{"compound": "TaNi2Ga", "space_group": "P4/mmm", "method": "vdW-DF-C09", "theoretical Eg [eV]": 0.0}
{"compound": "Sb2O3 (diantimony trioxide)", "space_group": "P2_1/c, #14", "method": "PBEsol", "remark": "doubtful", "b [Å]": 8.789, "average first-shell bond length around the Sb site [Å]": 2.351}
{"compound": "Cd2PbS2Se", "space_group": "P1", "method": "HSE06", "remark": "without LO-TO splitting", "highest optical phonon frequency at Γ [cm^-1]": 276}
{"compound": "BeCd2STe2", "space_group": "Cm, #8", "method": "r2SCAN", "ρ_calc [g/cm³]": 5.299, "average nearest-neighbor distance ⟨dNN⟩ [Å]": 2.382, "cell length a [Å]": 13.91, "b [Å]": 4.243, "c-axis length [Å]": 6.092, "∠(a, c) of the conventional cell [deg]": 114.7}